DFT results

| Formula | Space group | Case | Theory | Remark | Result |
|---|---|---|---|---|---|
| α-cristobalite SiO2 (101) with silanol number α_OH = 4.9 nm⁻² (single silanols) | - | O atom (in C4H10AlO3; bonded to 2 O) of the adsorbed product of the step O-AlEt2* + O3 → O-AlEt(CH2CH2-OOOH)* (earlier: AlEt3 monomer binds at O-H and loses Et as C2H6), 0.61 nm⁻² coverage | HSE06 ΔSCF on r2SCAN+rVV10 geometries | not checked against measurements; the product may have lower forms; less sure, as electrons probably drifted into a level that the hole pulls down | core-level O 1s binding-energy shift relative to O bonded to 2 O in gaseous O3 -7.30 eV |
| amorphous Ga-Zn oxide (Ga:Zn = 1:1) | - | O atom (neighbours Ga at 1.80 Å (which has 4 O), Ga at 1.89 Å (5 O), Zn at 1.99 Å (5 O); 2.7 Å from the defect) at interstitial H (charge -1; as H on metal; nearest metals Ga at 1.6 Å, Ga at 2.5 Å, Zn at 2.7 Å, Ga at 2.8 Å and Zn at 3.0 Å) | LAK ΔSCF on r2SCAN geometries | not checked against measurements; a learned potential made the glass; usually not the lowest form at this charge; includes a lasting rearrangement of the glass; without the cell's charged background, about 0.2 eV higher per unit of positive charge | E_B(O 1s) − ⟨E_B(O 1s, defect-free film)⟩ -0.73 eV |
| amorphous Ga-Zn oxide (Ga:Zn = 2:1) | - | O atom (neighbours Ga at 1.82 Å (which has 4 O), Ga at 1.94 Å (4 O), Zn at 2.02 Å (5 O); 3.71 Å from the defect) at interstitial H (charge -1; as H on metal; nearest metals Zn at 1.6 Å, Ga at 1.8 Å, Ga at 2.9 Å, Zn at 3.1 Å and Zn at 3.2 Å) | HSE06 ΔSCF on r2SCAN geometries | not checked against measurements; a learned potential made the glass; usually not the lowest form at this charge; without the cell's charged background, about 0.2 eV higher per unit of positive charge | E_B(O 1s) − ⟨E_B(O 1s, defect-free film)⟩ -0.66 eV |
| non-crystalline Al2O3 layer over a non-crystalline InGaZnO4 underlayer | - | O atom (bonded to 3 Al at 1.79 to 1.82 Å; 4.4 Å from the defect's centre; 0.8 Å into the amorphous Al2O3 from the interface) at an O vacancy (charge 0; 5.1 Å into the amorphous Al2O3 from the interface) in a stack | HSE06 ΔSCF | atoms' shifts narrowly missed their lab check; one small model of the interface | O 1s binding energy shift relative to the average inside the defect-free amorphous Al2O3 0.10 eV |
| baddeleyite (zirconium(IV) oxide) | - | complex of a F dopant on an O site and a Sc dopant on a Zr site, charge 0, on the O site with 3 Zr at 2.05 to 2.16 Å, atom: O with 3 Zr at 2.13 to 2.25 Å and 1 Sc at 2.18 Å, 2.2 Å from the defect | r2SCAN ΔSCF | such values missed their lab check | O 1s core-level shift relative to the same site in the perfect crystal -0.24 eV; O 1s core-level binding energy shift relative to the average over O sites in the perfect crystal -0.02 eV; initial-state O 1s binding-energy shift with respect to the corresponding site in the pristine crystal -0.24 eV; final-state contribution to the O 1s core-level shift relative to the same site in the perfect crystal 0.00 eV |
| rhombohedral LaAlO3 | R-3c | interstitial H next to interstitial H, charge +2, atom: O with 1 H at 0.98 Å, 2 Al at 1.96 to 2.03 Å and 4 La at 2.59 to 3.03 Å, 1.0 Å from the defect | PBEsol ΔSCF on r2SCAN geometries | such values missed their lab check | binding-energy shift of the O 1s photoemission peak from its position in the defect-free material 2.41 eV |
| overlayer of Al2O3 on (001)-oriented In0.5Ga0.5As terminated by arsenic atoms | - | O atom (bonded to 3 Al at 1.80 to 1.84 Å; 3.0 Å from the defect's centre; 1.8 Å into the amorphous Al2O3 from the interface) at an As dangling bond (backed by one Al, one Ga and one In) with O in place of the As (charge 0; 0.7 Å into the In0.5Ga0.5As from the interface) in a stack | HSE06 ΔSCF | atoms' shifts narrowly missed their lab check; one small model of the interface; the alloy is an ordered stand-in | O 1s binding energy shift relative to the average inside the defect-free amorphous Al2O3 -0.39 eV |
| amorphous In-Ga-Zn oxide (In:Ga:Zn = 1:4:1) | - | O atom (of those within 4 Å) whose 1s level changes most at interstitial H (charge -1) | LAK ΔSCF on r2SCAN geometries | not checked against measurements; a learned potential made the glass; without the cell's charged background, about 0.2 eV higher per unit of positive charge; some sites include a lasting rearrangement of the glass; most sites probably have a lower form | O 1s BE shift vs. the defect-free film's O mean (average of 32 sites) -0.43 eV; O 1s binding energy minus its mean over O atoms in the defect-free film, lowest of 32 sites -1.13 eV; O 1s core-level binding energy shift relative to the O average in the defect-free film (maximum over 32 sites) 0.44 eV; O 1s core-level binding energy shift relative to the O average in the defect-free film, averaged over the 6 sites bonded to 2 Ga and 1 Zn -0.57 eV; O 1s XPS binding-energy shift from the element's average in the defect-free film (mean over the 4 sites 3-fold coordinated by Ga) -0.05 eV; O 1s core-level binding energy shift relative to the O average in the defect-free film, averaged over the 3 sites bonded to 2 In and 1 Ga -0.47 eV |
| monoclinic HfO2 | P21/c | Nb on Hf's site next to Sr on Hf's site, charge -1, atom: O with 1 Nb at 1.87 Å, 1 Hf at 2.11 Å and 1 Sr at 2.47 Å, 1.9 Å from the defect | PBEsol ΔSCF on r2SCAN geometries | such values missed their lab check | O 1s core-level shift relative to the same site in the perfect crystal -0.08 eV; O 1s core-level binding energy shift relative to the average over O sites in the perfect crystal -0.32 eV |
| non-crystalline In–Ga–Zn oxide with [In]:[Ga]:[Zn] = 1:3:2 | - | O atom (neighbours Ga at 1.87 Å (which has 4 O), Zn at 1.89 Å (3 O), In at 2.08 Å (5 O); 3.74 Å from the defect) at an O vacancy holding one H (charge -1; as H on metal; the missing O was bonded to 2 In, 1 Ga and 1 Zn; nearest metals Ga at 2.1 Å, In at 2.2 Å, Zn at 2.2 Å, In at 2.4 Å and Zn at 3.2 Å) | r2SCAN ΔSCF | not checked against measurements; a learned potential made the glass; it may ionize in a larger cell; metals trap two of the electrons, and in HSE06 such forms are almost never as stable as charge +1; without the cell's charged background, about 0.2 eV higher per unit of positive charge | E_B(O 1s) − ⟨E_B(O 1s, defect-free film)⟩ -0.39 eV |
| metal-insulator-metal stack (amorphous SiO2, TiN(001) electrodes, O excess of 1.7 atoms/nm²) | - | O atom (bonded to 1 Si at 1.61 Å and 1 Ti at 1.96 Å with an angle of 130°; 2.4 Å from the defect's centre; 2.0 Å into the amorphous SiO2 from the electrode's outer plane) at an O vacancy (2.0 Å into the amorphous SiO2 from the electrode's outer plane) in a stack | LAK ΔSCF on r2SCAN geometries | atoms' shifts narrowly missed their lab check; one small model of the interface; the shift's zero is unsure by a few tenths of an eV | O 1s core-level shift relative to the mean binding energy 3 to 5.5 Å from the metal in defect-free amorphous SiO2 -2.21 eV |
| amorphous Ga-Zn-O with Ga:Zn = 1:2 | - | O atom (neighbours Ga at 1.88 Å (which has 4 O), Ga at 1.88 Å (4 O), Zn at 1.95 Å (4 O)), defect-free quenched configuration #5 | HSE06 ΔSCF on r2SCAN geometries | not checked against measurements; a learned potential made the glass | E_B(O 1s) − ⟨E_B(O 1s, defect-free film)⟩ 0.16 eV |
| Cl:Si0.5Ge0.5(100)-(2×1) with both atoms of every dimer singly Cl-terminated | - | O atom (bonded to Ru, and to Si of the surface; one of 2 alike) of intact adsorbed RuO4, 0.82 nm⁻² coverage | HSE06 ΔSCF on r2SCAN+rVV10 geometries | not checked against measurements; one random arrangement of the alloy; at best metastable, as a reacted form is lower; a bond of the surface opens; less sure, as electrons probably drifted into a level that the hole pulls down | chemical shift ΔE_b of the oxygen 1s binding energy relative to oxygen bonded to ruthenium in RuO4 vapour -2.77 eV |
| amorphous HfO2 on amorphous InGaZnO4 | - | O atom (bonded to 3 Hf at 2.03 to 2.07 Å; 2.4 Å from the defect's centre; 1.9 Å into the amorphous HfO2 from the interface) at an O vacancy (charge 0; 1.8 Å into the amorphous HfO2 from the interface) in a stack | HSE06 ΔSCF | atoms' shifts narrowly missed their lab check; one small model of the interface; this charge may be bound only by the small cell | O 1s binding energy shift relative to the average inside the defect-free amorphous HfO2 0.11 eV |
| amorphous Ga-Zn-O with Ga:Zn = 1:5 | - | O atom (neighbours Ga at 1.81 Å (which has 4 O), Zn at 1.95 Å (4 O), Zn at 1.95 Å (4 O); 3.22 Å from the defect) at an O vacancy (charge 0; the missing O was bonded to 1 Ga and 3 Zn; nearest metals Zn at 1.4 Å, Zn at 1.8 Å, Zn at 1.9 Å, Ga at 3.0 Å and Zn at 3.4 Å) | LAK ΔSCF on r2SCAN geometries | not checked against measurements; a learned potential made the glass; includes a lasting rearrangement of the glass | E_B(O 1s) − ⟨E_B(O 1s, defect-free film)⟩ -0.40 eV |
| bare Al(111) surface | - | O atom (in C5H7CuO2; bonded to C and Cu) of the adsorbed product of the step Cu(acac)2 → Cu(acac)* + acac*, 0.91 nm⁻² coverage | RPBE ΔSCF on r2SCAN+rVV10 geometries | not checked against measurements; the product may have lower forms | shift in O 1s core ionisation energy (binding energy plus adsorbate-free surface work function) relative to oxygen attached to 2 H in H2O gas -4.47 eV |
| amorphous Ga-Zn oxide (Ga:Zn = 5:1) | - | O atom (neighbours Ga at 1.83 Å (which has 4 O), Ga at 1.88 Å (4 O), Ga at 1.90 Å (4 O); 3.55 Å from the defect) at an O vacancy with one H 3.9 Å away (charge +1; as H on metal; the missing O was bonded to 3 Ga; the metals nearest to the vacant site are Ga at 1.8 Å, Ga at 2.1 Å, Ga at 2.4 Å, Ga at 2.9 Å and Ga at 3.2 Å) | LAK ΔSCF on r2SCAN geometries | not checked against measurements; a learned potential made the glass; without the cell's charged background, about 0.2 eV higher per unit of positive charge | E_B(O 1s) − ⟨E_B(O 1s, defect-free film)⟩ 0.67 eV |
| bare Cu(111) surface | - | O atom (in C11H10Co2O5; bonded to C; O-C 1.16 Å; one of 4 alike) of the adsorbed product of the step CCTBA → CO* + C11H10Co2O5* (CCTBA dissociates at its Co-C bond), 1.14 nm⁻² coverage | PBEsol ΔSCF on r2SCAN+rVV10 geometries | not checked against measurements; the product may have lower forms | ΔE_B(O 1s) + Φ(adsorbate-free surface), relative to gaseous Co2(CO)6(HC≡CtBu), O bonded to C -2.70 eV |
| non-crystalline In–Ga–Zn oxide with [In]:[Ga]:[Zn] = 2:1:1 | - | O atom (neighbours In at 2.08 Å (which has 5 O), In at 2.10 Å (4 O), In at 2.27 Å (4 O), In at 2.30 Å (5 O); 2.69 Å from the defect) at an O vacancy (charge 0; the missing O was bonded to 3 In and 1 Zn; nearest metals Zn at 1.5 Å, In at 2.1 Å, In at 2.1 Å, In at 2.6 Å and In at 3.5 Å) | HSE06 ΔSCF on r2SCAN geometries | not checked against measurements; a learned potential made the glass; it may ionize in a larger cell | E_B(O 1s) − ⟨E_B(O 1s, defect-free film)⟩ 0.36 eV |
| non-crystalline HfO2 layer over a non-crystalline SiO2 underlayer | - | O atom (bonded to 2 Si at 1.67 to 1.71 Å and 1 Hf at 2.44 Å; 3.2 Å from the defect's centre; 1.5 Å into the amorphous SiO2 from the interface) at interstitial H (charge +1; 0.1 Å into the amorphous SiO2 from the interface) in a stack | PBEsol ΔSCF on HSE06 geometries | atoms' shifts narrowly missed their lab check; one small model of the interface | ΔBE (O 1s, same atom, with defect minus without) 0.45 eV; initial-state contribution to the O 1s core-level shift relative to the same atom without the defect 0.43 eV; final-state component of the O 1s CLS vs. the same atom in the defect-free cell 0.02 eV |
| hydroxyl-covered (0001) face of alpha-Al2O3 bearing 15.3 bridged OH groups per square nanometre | - | O atom (bonded to C and Ta; accepting 2 H bonds from O; one of 5 alike) of intact adsorbed Ta(OEt)5, 0.73 nm⁻² coverage | HSE06 ΔSCF on r2SCAN+rVV10 geometries | not checked against measurements | core-level O 1s binding-energy shift (relative to O bonded to C and Ta in gaseous Ta(OEt)5) -1.02 eV |
| non-crystalline HfO2 layer over a non-crystalline InGaZn4O7 underlayer | - | O atom (bonded to 3 Zn at 1.97 to 2.08 Å and 1 Hf at 2.12 Å; 2.9 Å from the defect's centre; 0.7 Å into the amorphous InGaZn4O7 from the interface) at an O vacancy (charge +2; 2.7 Å into the amorphous InGaZn4O7 from the interface) in a stack | PBEsol ΔSCF on HSE06 geometries | atoms' shifts narrowly missed their lab check; one small model of the interface; includes a wider rearrangement of the stack | O 1s binding energy shift relative to the average inside the defect-free amorphous InGaZn4O7 0.26 eV; O 1s core-level shift in the initial-state approximation, relative to the average for atoms inside the amorphous InGaZn4O7 in the absence of the defect 0.17 eV; O 1s binding energy shift arising from final-state effects, relative to the average line inside the amorphous InGaZn4O7 in the absence of the defect 0.09 eV |
| non-crystalline HfO2 layer over a non-crystalline Al2O3 underlayer | - | O atom (bonded to 3 Hf at 2.03 to 2.12 Å; 2.8 Å from the defect's centre; 5.8 Å into the amorphous HfO2 from the other interface) at interstitial H (charge -1; 4.2 Å into the amorphous HfO2 from the interface) in a stack | HSE06 ΔSCF | atoms' shifts narrowly missed their lab check; one small model of the interface; includes a wider rearrangement of the stack | ΔBE (O 1s, same atom, with defect minus without) -0.12 eV |
| bare Ru(0001) surface | - | O atom (bonded to N, and to Ru of the surface) of intact adsorbed Co(CO)3(NO), 0.99 nm⁻² coverage | RPBE ΔSCF on r2SCAN+rVV10 geometries | not checked against measurements; partly dissociated, with a bond stretched by over 18% | O 1s binding energy shift relative to O bonded to N in gas-phase Co(CO)3(NO) (work function of the adsorbate-free surface added) -4.61 eV |
| hexagonal lanthanum sesquioxide | P-3m1 | complex of a Si dopant on a La site and an O-site vacancy, charge +3, on the O site with 6 La at 2.73 Å and the O site with 4 La at 2.37 to 2.45 Å, atom: O with 1 Si at 1.66 Å and 3 La at 2.57 to 3.16 Å, 1.7 Å from the defect | r2SCAN ΔSCF | such values missed their lab check | O 1s core-level shift relative to the same site in the perfect crystal 1.37 eV; O 1s core-level binding energy shift relative to the average over O sites in the perfect crystal 1.50 eV; initial-state O 1s binding-energy shift with respect to the corresponding site in the pristine crystal 0.82 eV; final-state contribution to the O 1s core-level shift relative to the same site in the perfect crystal 0.55 eV |
| Al0.25Ga0.75N(0001) with an overlayer of Al2O3 | - | O atom (bonded to 2 Al at 1.82 to 1.84 Å and 1 Ga at 1.91 Å; 3.7 Å from the defect's centre; 0.9 Å into the amorphous Al2O3 from the interface at the Ga face (0001) of Al0.25Ga0.75N) at interstitial H (charge +1; 0.7 Å into the amorphous Al2O3 from the interface at the Ga face (0001) of Al0.25Ga0.75N) in a stack | r2SCAN ΔSCF on HSE06 geometries | atoms' shifts narrowly missed their lab check; one small model of the interface; the glass has partly ordered; a bond of the stack has broken | O 1s binding energy shift relative to the average inside the defect-free amorphous Al2O3 0.45 eV |
| amorphous In-Zn-O with In:Zn = 2:1 | - | O atom (neighbours Zn at 2.02 Å (which has 4 O), In at 2.15 Å (6 O), Zn at 2.16 Å (4 O), In at 2.26 Å (6 O); 3.03 Å from the defect) at interstitial H (charge -1; as H on metal; nearest metals Zn at 1.6 Å, Zn at 2.2 Å, Zn at 2.7 Å, In at 2.8 Å and Zn at 3.0 Å) | LAK ΔSCF on r2SCAN geometries | not checked against measurements; a learned potential made the glass; usually not the lowest form at this charge; includes a lasting rearrangement of the glass; without the cell's charged background, about 0.2 eV higher per unit of positive charge | E_B(O 1s) − ⟨E_B(O 1s, defect-free film)⟩ -0.27 eV |
| clean (110) surface of GaAs | - | O atom (in OH; bonded to H, and to Ga of the surface) of the adsorbed product of the step H2O → OH* + H* (H2O dissociates at a bond to H), 0.74 nm⁻² coverage | PBEsol ΔSCF on r2SCAN+rVV10 geometries | not checked against measurements; the product may have lower forms | XPS chemical shift of O 1s vs. O bonded to 2 H in H2O(g) -4.70 eV |
| HfZrO4 | Pc | La on Hf's site next to Ti on Hf's site, polar orthorhombic phase, Hf and Zr in alternate (001) planes, charge -1, atom: O with 1 Ti at 1.81 Å, 1 Zr at 2.22 Å and 1 La at 2.44 Å, 1.8 Å from the defect | HSE06 ΔSCF on r2SCAN geometries | such values missed their lab check | O 1s core-level shift relative to the same site in the perfect crystal -0.18 eV; O 1s core-level binding energy shift relative to the average over O sites in the perfect crystal -0.42 eV |
| GeO2/Ge(111) | - | O atom (bonded to 2 Ge at 1.72 to 1.79 Å with an angle of 138°; 3.4 Å from the defect's centre; 0.5 Å into the amorphous GeO2 from the interface) at a Ge dangling bond (backed by three Ge) (charge -1; 0.5 Å into the Ge from the interface) in a stack | PBEsol ΔSCF on HSE06 geometries | atoms' shifts narrowly missed their lab check; one small model of the interface | ΔBE (O 1s, same atom, with defect minus without) -0.24 eV; initial-state contribution to the O 1s core-level shift relative to the same atom without the defect -0.24 eV; final-state component of the O 1s CLS vs. the same atom in the defect-free cell 0.00 eV |
| structural model 2 of SiO2 on (001)-oriented Si | - | O atom (bonded to 2 Si at 1.61 Å with an angle of 128°; 2.3 Å from the defect's centre; 0.1 Å into the amorphous SiO2 from the interface) at a regular Si-Si bond with added Cl (charge 0; spin moment 1 μB; 1.0 Å into the Si from the interface) in a stack | r2SCAN ΔSCF on HSE06 geometries | atoms' shifts narrowly missed their lab check; one small model of the interface; the mean of any spin-split line; the named bond stays whole, and another breaks | O 1s binding energy shift relative to the average inside the defect-free amorphous SiO2 -0.66 eV |
| amorphous Al2O3 on amorphous InGaZn4O7 | - | O atom (bonded to 3 In at 2.06 to 2.33 Å; 2.1 Å from the defect's centre; 2.5 Å into the amorphous InGaZn4O7 from the interface) at an O vacancy (charge +2; 1.4 Å into the amorphous InGaZn4O7 from the interface) in a stack | r2SCAN ΔSCF on HSE06 geometries | atoms' shifts narrowly missed their lab check; one small model of the interface | O 1s binding energy shift relative to the average inside the defect-free amorphous InGaZn4O7 0.24 eV |